Computed values

- HfO2 (#29), Si–C defect pair (Si_Hf–C_O), charge -1, spin 1/2, on the O site with 4 Hf at a mean 2.18 Å, about C1 symmetry, nucleus: Hf with 6 O at 2.05 to 2.29 Å and 1 C at 2.42 Å, 2.42 Å from the atom with the most spin: DD-PBE0 on HSE06 geometries (remark: this charge is never the stable one; the electron may be partly the host's own; the isotropic part lacks core polarization) isotropic hyperfine coupling constant of ¹⁷⁷Hf -12.9 MHz, ¹⁷⁷Hf dipolar HFC A_dip (A∥ = A_iso + 2A_dip) 0.94 MHz